Sn2SiGe2 in R3m (-1.2% biaxial strain in the (0001) plane) was studied in GFN1-xTB (tight binding), where its ΔE vs. the undeformed cell equals 2.079 meV atom⁻¹ and its mean in-plane stress σ_∥ (positive = tensile) equals -1.052 GPa.